First-principles data

Formula & Space group & Case & Theory & Remark & Result \\
\hline
monoclinic hafnia & P2₁/c & B interstitial (Bᵢ), ground-state structure at each charge state q & HSE06 & not checked against measurements & (+1/+3) charge transition level above the VBM 3.91 eV; d(E_T − E_V)/dp, +3/+1 level -7 meV/GPa; pressure derivative of the (+3/+1) level depth below the conduction-band minimum 8 meV/GPa \\
fluorite calcium fluoride & - & W-on-Ca substitution (WCa) & r2SCAN with HSE06 band edges & spin-orbit coupling matters here, and is left out; less sure for a partly filled d or f shell; an unsure finite-size correction; the host's gap may be too narrow & (+2/+3) charge transition level above the VBM 3.01 eV; (+2/+3) charge transition level below the CBM 6.44 eV \\
zinc-blende SiGe & - & Pt-on-Si substitution (PtSi), ordered alloy, total magnetic moment 1 μB for q = +1 and 2 μB for q = 0 & r²SCAN & the same atoms are lower as another defect; the spin is unsure; this method missed its lab check & (0/+1) charge transition level above the VBM 0.23 eV; (0/+1) charge transition level below the CBM 0.54 eV \\
amorphous HfSiO₄ with one added Mo atom & - & averaged over the lowest-energy site in each cell & DD-PBE0 on r2SCAN geometries & not checked against measurements; a learned potential made the glass; charge or spin leaves the guest in some cells & (0/+1) charge transition level above the VBM 5.40 eV \\
monoclinic ScAl₇N₈ & Cm & As-on-Sc substitution (AsSc), chemically ordered alloy & DD-RSH-CAM & - & (0/+2) charge transition level above the VBM 4.16 eV; (0/+2) charge transition level below the CBM 1.86 eV; (-2/0) charge transition level above the VBM 5.34 eV; (-2/0) charge transition level below the CBM 0.68 eV \\
interstitial O in amorphous InGaZnO4 (cooled at 3 K/ps) & - & mean over sites & r²SCAN & a learned potential made the glass; not checked against measurements, and a related check on crystals missed & (-2/0) charge transition level above the VBM 0.70 eV \\
substitutional Cr–Se vacancy complex, with Cr at the W site, in freestanding monolayer 2H-WSe₂ & - & - & dielectric-dependent range-separated hybrid r2SCAN & such values missed their lab check & (0/+1) charge transition level above the VBM 0.25 eV; (0/+1) charge transition level below the CBM 2.33 eV; position of the +1/0 defect transition level relative to E_vac -5.52 eV; (-1/0) charge transition level above the VBM 1.22 eV; (-1/0) charge transition level below the CBM 1.35 eV; position of the 0/-1 defect transition level relative to E_vac -4.54 eV \\
an adatom of W on free-standing monolayer 2H-MoSe2 & - & - & HSE06 & the same atoms are lower as another defect; such values missed their lab check & (-1/0) charge transition level above the VBM 1.50 eV; (-1/0) charge transition level below the CBM 0.47 eV; position of the 0/-1 defect transition level relative to E_vac -4.22 eV \\
B-Nb2O5 & C2/c & Mo on Nb's site & r2SCAN with HSE06 band edges & less sure for a partly filled d or f shell; a charge may not be stable; the host's gap is unsure & (-1/0) charge transition level above the VBM 3.56 eV; (-1/0) charge transition level below the CBM 0.50 eV; (-2/-1) charge transition level above the VBM 3.60 eV; (-2/-1) charge transition level below the CBM 0.46 eV \\
β-silicon nitride & P6₃/m & Mn-on-Si substitution (MnSi), ground-state structure at each charge state q & DD-r2SCAN & not checked against measurements & (-1/0) charge transition level above the VBM 1.87 eV; d(E_T − E_V)/dp, 0/-1 level 22 meV/GPa; pressure derivative of the (0/-1) level depth below the conduction-band minimum -8 meV/GPa \\
m-zirconium dioxide & - & Re-on-Zr substitution (ReZr), net magnetization 1 μB (q = +2), 2 μB (q = +1) & r²SCAN & this method missed its lab check & (+1/+2) charge transition level above the VBM 1.46 eV; (+1/+2) charge transition level below the CBM 2.70 eV \\
α-quartz silicon dioxide & - & vacancy–Hf complex (VO–HfSi), net magnetization 0 μB (q = 0), 1 μB (q = -1) & HISS & the same atoms are lower as another defect; this method missed its lab check & (-1/0) charge transition level above the VBM 7.84 eV; (-1/0) charge transition level below the CBM 1.13 eV \\
sinoite (disilicon dinitride oxide) & - & H interstitial (Hᵢ), ground-state structure at each charge state q & r²SCAN & not checked against measurements & (-1/+1) charge transition level above the VBM 3.11 eV; d(E_T − E_V)/dp, +1/-1 level 32 meV/GPa; pressure derivative of the (+1/-1) level depth below the conduction-band minimum 35 meV/GPa \\
chlorine-doped penta-PdS₂ monolayer, chlorine on the sulfur site, free-standing & - & - & rev-vdW-DF2 & such values missed their lab check & (0/+1) charge transition level above the VBM -0.51 eV; (0/+1) charge transition level below the CBM 1.81 eV; position of the +1/0 defect transition level relative to E_vac -6.29 eV; (-1/0) charge transition level above the VBM 1.14 eV; (-1/0) charge transition level below the CBM 0.16 eV; position of the 0/-1 defect transition level relative to E_vac -4.64 eV \\
tetragonal GeSi₃ & P-4m2 & Na-on-Ge substitution (NaGe), chemically ordered alloy & DD-RSH-CAM & this method missed its lab check & (0/+1) charge transition level above the VBM 0.12 eV; (0/+1) charge transition level below the CBM 0.77 eV; (-1/0) charge transition level above the VBM 0.67 eV; (-1/0) charge transition level below the CBM 0.23 eV \\
HfZrO4 & Cmmm & Ti on Zr's site & DD-RSH-CAM & less sure for a partly filled d or f shell; the carriers may be the host's own; a charge may not be stable; this method missed its lab check & (+1/+2) charge transition level above the VBM 1.09 eV; (+1/+2) charge transition level below the CBM 5.36 eV; (-2/-1) charge transition level above the VBM 5.84 eV; (-2/-1) charge transition level below the CBM 0.61 eV \\